{"formula": "an O vacancy holding two H in amorphous InGaZnO4 of low density (4.75 g/cm³)", "case": "mean over sites", "xc": "r2SCAN meta-GGA", "remark": "a learned potential made the glass; not checked against measurements", "lowest single-hop barrier (charge 0, H moves among the metals) [eV]": 0.65}
{"formula": "amorphous SiO2 with 4.1 OH per nm²", "case": "etch step (*O)Si(OH)3 + H3PO4(g) → *OH + Si(OH)3(OPO(OH)2)(g) (H3PO4 breaking the last Si-O back bond; once the site has reacted with 2 H2O), at the Si that starts bonded to O at 1.61, O at 1.61, O at 1.63 and O at 1.65 Å, whose 1.63 Å bond breaks, 1.45 nm² cell", "xc": "rev-vdW-DF2//r2SCAN+rVV10", "remark": "r2SCAN+rVV10 missed its lab check on barriers; a higher saddle may lie on the way; one patch of a glass that a learned potential made; one site of one small amorphous model; the surface is metastable, as it has a lower form", "activation barrier (from the adsorbed state) [eV]": 1.89, "transition-state energy (relative to the separated reactants) [eV]": 0.37, "reverse barrier (from the adsorbed products) [eV]": 1.03, "overall barrier (largest rise from any state to a later one, desorption included) [eV]": 1.89}